1. the gas-phase ion-pair formation e⁻ + VH(vinyl)3 → VH(vinyl)2⁺ (rearranged) + C2H3⁻ + e⁻: CCSD(T)//ωB97X-D3(BJ) (remark: not checked against measurements; some of this molecule's thresholds have a large triples correction) thermochemical threshold energy at 0 K 7.70 eV
2. gas-phase dissociative electron attachment e⁻ + Y(allyl)3 → Y(allyl)2⁻ + allyl: B2GP-PLYP-D3(BJ)//ωB97X-D3(BJ) (remark: not checked against measurements; a ground state's spin is unsure) thermochemical threshold energy at 0 K 2.57 eV
3. gas-phase ion-pair formation e⁻ + TeMe(NEt2) → Te(NEt2)⁺ + CH3⁻ + e⁻: CCSD(T)//ωB97X-D3(BJ) (remark: not checked against measurements; a ground state's spin is unsure) thermochemical threshold energy at 0 K 9.19 eV
4. gas-phase dissociative ionization e⁻ + CoCp(CO)(OH2) → CoCp(CO)⁺ + H2O + 2 e⁻: B2GP-PLYP-D3(BJ)//ωB97X-D3(BJ) (remark: not checked against measurements; a ground state's spin is unsure; spin-contaminated) thermochemical threshold energy at 0 K 7.43 eV
5. gas-phase dissociative electron attachment e⁻ + SeMe(OtBu) → Se(OtBu) + CH3⁻: ωB97M-V//ωB97X-D3(BJ) (remark: not checked against measurements) thermochemical threshold energy at 0 K 2.44 eV
6. gas-phase dissociative ionization e⁻ + SiCl3(iPr-amd) → SiCl2(iPr-amd) + Cl⁺ + 2 e⁻, iPr-amd: N,N'-diisopropylacetamidinato: ωB97M-V//ωB97X-D3(BJ) (remark: not checked against measurements) thermochemical threshold energy at 0 K 17.59 eV
7. gas-phase ion-pair formation e⁻ + WO2(OtBu)2 → WO2(OtBu)⁻ + OtBu⁺ (rearranged) + e⁻: PBE0-D3(BJ)//ωB97X-D3(BJ) (remark: not checked against measurements) thermochemical threshold energy at 0 K 8.74 eV
8. the gas-phase dissociative ionization e⁻ + Te(NH2)(OtBu) → Te(OtBu)⁺ + NH2 + 2 e⁻: B2GP-PLYP-D3(BJ)//ωB97X-D3(BJ) (remark: not checked against measurements) thermochemical threshold energy at 0 K 10.19 eV